Relaxed structures from a DFT study of NH2 adsorbed on a free monolayer of MoSe2

They can include metastable forms and reference structures, such as a clean host or a free molecule. Learned potentials proposed many of the starting structures, and made any amorphous part.

A slab (H2Mo16NSe32, net moment 1 μB), relaxed in r2SCAN+rVV10 with the first atom held:
51
Lattice="13.2216 0 0 -6.6108 11.4502 0 0 0 20" pbc="T T F"
Se 1.653 0.954 5
Se 4.955 0.956 4.996
Se 8.262 0.955 4.995
Se 11.569 0.957 4.993
Se 0 3.817 4.999
Se 3.304 3.817 5
Se 6.607 3.818 4.996
Se 9.917 3.818 4.994
Se -1.655 6.681 4.999
Se 1.652 6.679 4.999
Se 4.958 6.679 5
Se 8.263 6.681 4.996
Se -3.308 9.541 4.996
Se -0.001 9.54 4.995
Se 3.302 9.54 4.993
Se 6.612 9.541 5
Mo 8.263 4.772 6.649
Mo -1.654 10.496 6.65
Mo 4.952 10.499 6.647
Mo -0.001 1.908 6.654
Mo 3.304 1.909 6.656
Mo 6.609 1.909 6.652
Mo 9.915 1.91 6.65
Mo -1.654 4.772 6.654
Mo 1.652 4.771 6.656
Mo 4.957 4.771 6.656
Mo -3.308 7.635 6.657
Mo -0.001 7.634 6.654
Mo 3.305 7.635 6.654
Mo 6.613 7.631 6.657
Mo -4.955 10.496 6.657
Mo 1.65 10.496 6.651
Se 1.652 0.955 8.313
Se 4.959 0.953 8.309
Se 8.262 0.955 8.306
Se 11.565 0.955 8.307
Se -0.002 3.817 8.311
Se 3.305 3.817 8.312
Se 6.612 3.817 8.309
Se 9.914 3.818 8.308
Se -1.654 6.68 8.312
Se 1.651 6.681 8.311
Se 4.958 6.68 8.313
Se 8.264 6.673 8.311
Se -3.301 9.544 8.312
Se -0.002 9.543 8.308
Se 3.303 9.545 8.308
Se 6.608 9.543 8.3
N 7.641 8.9 10.812
H 6.774 8.419 11.078
H 7.49 9.857 11.154

A slab (H2Mo16NSe32, net moment 1 μB), relaxed in r2SCAN+rVV10 with the first atom held:
51
Lattice="13.2216 0 0 -6.6108 11.4502 0 0 0 20" pbc="T T F"
Se 1.653 0.954 5
Se 4.958 0.956 4.996
Se 8.261 0.955 4.999
Se 11.568 0.954 4.999
Se -0.003 3.815 4.993
Se 3.307 3.816 5
Se 6.609 3.816 4.996
Se 9.915 3.815 4.994
Se -1.655 6.68 4.995
Se 1.652 6.683 4.993
Se 4.958 6.679 5
Se 8.261 6.681 4.996
Se -3.309 9.543 4.996
Se 0 9.543 4.995
Se 3.305 9.542 4.999
Se 6.61 9.542 4.999
Mo 1.647 4.774 6.647
Mo 8.263 4.771 6.649
Mo -1.653 10.497 6.65
Mo -0.001 1.909 6.654
Mo 3.308 1.905 6.657
Mo 6.608 1.91 6.657
Mo 9.915 1.909 6.654
Mo -1.655 4.771 6.65
Mo 4.961 4.77 6.657
Mo -3.307 7.634 6.651
Mo -0.001 7.635 6.651
Mo 3.304 7.633 6.654
Mo 6.61 7.634 6.656
Mo -4.959 10.496 6.656
Mo 1.652 10.497 6.654
Mo 4.958 10.496 6.656
Se 4.959 0.949 8.312
Se 1.652 0.955 8.313
Se 8.262 0.955 8.312
Se 11.568 0.956 8.311
Se -0.002 3.819 8.307
Se 3.303 3.818 8.3
Se 6.616 3.819 8.311
Se 9.914 3.818 8.308
Se -1.654 6.68 8.306
Se 1.649 6.68 8.307
Se 4.957 6.679 8.313
Se 8.264 6.678 8.309
Se -3.304 9.542 8.309
Se -0.002 9.543 8.308
Se 3.303 9.542 8.311
Se 6.61 9.542 8.312
N 4.372 3.238 10.813
H 4.384 4.232 11.07
H 3.46 2.92 11.162

A slab (H2Mo16NSe32, net moment 1 μB), relaxed in r2SCAN+rVV10 with the first atom held:
51
Lattice="13.2216 0 0 -6.6108 11.4502 0 0 0 20" pbc="T T F"
Se 1.653 0.954 5
Se 4.956 0.953 5.003
Se 8.263 0.951 5.003
Se 11.57 0.952 5.004
Se 0.002 3.813 5.004
Se 3.304 3.813 5
Se 6.61 3.813 4.999
Se 9.913 3.813 4.997
Se -1.653 6.68 4.997
Se 1.653 6.676 5.004
Se 4.955 6.679 5
Se 8.262 6.678 4.999
Se -3.304 9.541 4.998
Se 0 9.54 5.003
Se 3.305 9.54 5.003
Se 6.608 9.541 5
Mo 0.003 1.903 6.661
Mo 3.303 1.907 6.661
Mo 6.61 1.907 6.658
Mo 9.916 1.907 6.658
Mo -1.658 4.772 6.651
Mo 1.656 4.768 6.661
Mo 4.957 4.768 6.654
Mo 8.262 4.769 6.655
Mo -3.306 7.633 6.654
Mo -0.001 7.631 6.658
Mo 3.305 7.632 6.66
Mo 6.61 7.632 6.655
Mo -4.958 10.495 6.653
Mo -1.653 10.494 6.658
Mo 1.653 10.494 6.66
Mo 4.957 10.494 6.66
Se 1.654 0.946 8.316
Se 4.957 0.952 8.316
Se 8.263 0.953 8.315
Se 11.569 0.952 8.317
Se -0.002 3.816 8.304
Se 3.31 3.816 8.316
Se 6.609 3.816 8.312
Se 9.915 3.817 8.312
Se -1.656 6.677 8.311
Se 1.652 6.677 8.317
Se 4.959 6.676 8.313
Se 8.263 6.678 8.31
Se -3.308 9.54 8.312
Se -0.002 9.54 8.315
Se 3.305 9.54 8.316
Se 6.613 9.54 8.313
N 1.046 3.203 10.814
H 0.158 2.785 11.117
H 0.96 4.179 11.123

A slab (H2Mo16NSe32, net moment 1 μB), relaxed in r2SCAN+rVV10 with the first atom held:
51
Lattice="13.2216 0 0 -6.6108 11.4502 0 0 0 20" pbc="T T F"
Se 1.653 0.954 5
Se 4.963 0.955 5.006
Se 8.265 0.955 5.003
Se 11.571 0.954 5.001
Se 0.002 3.819 5.001
Se 3.309 3.821 5
Se 6.614 3.817 5.007
Se 9.917 3.82 5.003
Se -1.653 6.682 5.002
Se 1.657 6.682 5.001
Se 4.962 6.681 5.005
Se 8.266 6.681 5.006
Se -3.302 9.543 5.006
Se 0.003 9.545 5.003
Se 3.306 9.544 5.006
Se 6.614 9.543 5.005
Mo 0.001 1.91 6.657
Mo 3.303 1.913 6.653
Mo 6.618 1.909 6.664
Mo 9.918 1.909 6.656
Mo -1.651 4.773 6.658
Mo 1.655 4.774 6.657
Mo 4.96 4.772 6.661
Mo 8.266 4.773 6.662
Mo -3.303 7.635 6.662
Mo 0.003 7.635 6.656
Mo 3.308 7.635 6.661
Mo 6.614 7.635 6.662
Mo -4.955 10.498 6.661
Mo -1.647 10.495 6.663
Mo 1.654 10.499 6.663
Mo 4.96 10.498 6.661
Se 1.654 0.958 8.314
Se 4.959 0.957 8.307
Se 8.271 0.957 8.319
Se 11.57 0.957 8.315
Se 0.002 3.819 8.313
Se 3.305 3.818 8.314
Se 6.613 3.818 8.32
Se 9.92 3.816 8.316
Se -1.648 6.681 8.315
Se 1.654 6.681 8.315
Se 4.96 6.681 8.317
Se 8.266 6.681 8.319
Se -3.303 9.543 8.319
Se 0.004 9.538 8.318
Se 3.307 9.544 8.318
Se 6.613 9.544 8.317
N 5.999 0.328 10.822
H -1.459 11.257 11.075
H 5.803 1.273 11.173
